crystal, space group, system, theory, remark, result
diffusion of the Si vacancy along the coincidence interface of B20 CoSi(001) with N-terminated TiN(111), -, "matched at 6:15 surface cells, rotated by 0°, TiN strained by 1.5% and -2.4%", DFT-PBEsol, the same calculation in r2SCAN missed its lab check; an idealized interface; not relaxed in its magnetic state; the interface was relaxed in a higher electronic state, segregation energy relative to the same defect in bulk CoSi (negative = favourable) -1.22 eV
ZnInGaO₄, #160, "Se incorporated on the O sublattice (Se_O), ordered configuration, O site (1 Ga, 3 Zn neighbors), charge state q = 0, n_def = 1 × 10²⁰ cm⁻³", HSE06 (partly with r²SCAN force constants) + T-matrix and Boltzmann transport, "the same calculation in r2SCAN missed its lab check; the real, disordered material conducts heat much less well", mean defect scattering rate of 1.5 THz phonons 3.6 ns⁻¹
an adatom of Ni on free-standing monolayer GeSe (puckered), -, -, dielectric-dependent range-separated hybrid r²SCAN, a charge is only barely stable, q at E_F = E_VBM + E_g/2 0.00 e; most positive thermodynamically stable charge 2 e; most negative thermodynamically stable charge -2 e
RhCl(PF3)2(a) → RhCl(PF3)(a) + PF3(a) on aluminum-precovered rhodium (111) at 11.4 Al nm⁻², -, surface cell area 1.57 nm², harmonic transition-state theory on rev-vdW-DF2, "this method missed its lab check on clean surfaces' barriers; the surface itself rearranges; counts from the reactant's rearranged layer; the top may be too high, as its layer is in a higher form than the reactant's; the search may have missed a lower arrangement of the layer; may be too fast, as any rise to the separated fragments isn't counted", log₁₀ of the surface reaction probability per collision from the gas phase at 300 °C 0.0
amorphous HfAl2O5, -, "one N2 molecule, at one cell's lowest site, centred 0.98 Å from the nearest atom of the undisturbed glass, closest contact N to Hf 2.36 Å", r²SCAN on r²SCAN+rVV10 geometries, "not checked against measurements; a learned potential made the glass; bonds of the glass change; for the intact gas, which may also react with the glass", incorporation energy relative to the isolated gas species (negative if bound) 1.20 eV
bare Co(0001), -, "surface Co atom (bonded to 9 Co, and to C of the adsorbate; 0.1 Å above the adsorbate-free surface's top heavy atom; one of 2 alike) beside the adsorbed product of the step OMe* → O* + CH3* (earlier: OMe is adsorbed alone), coverage 1.19 per nm²", PBEsol ΔSCF on r²SCAN+rVV10 geometries, the product may have lower forms; about the mean of a spin-split line, Co 2p3/2 relative binding energy (substrate line set to zero) -0.10 eV
titanium-doped wurtzite Zn₀.₆₇Mg₀.₃₃O (4.17% of the cation sites) with 4.17% compensating cation vacancies, -, "zero stress, one Zn₂₈Mg₁₆Ti₂O₄₈ SQS supercell, best unconstrained minimum-energy path found for switching 48 f.u.", r²SCAN+rVV10, not checked against measurements, polarization switching barrier 4.7 meV per formula unit
amorphous In-Ga-Zn-O (In:Ga:Zn = 3:2:1), -, "Ga atom (bonded to 4 O; 3.14 Å from the defect) at an O vacancy holding two H (charge 0; as two H on metals; the missing O was bonded to 2 In and 1 Ga; nearest metals Ga at 2.0 Å, In at 2.0 Å, In at 2.2 Å, Ga at 3.2 Å and Ga at 3.4 Å)", HSE06 on r²SCAN geometries, such values missed their lab check; a learned potential made the glass, C_Q (e²qQ/h) of ⁷¹Ga -22.4 MHz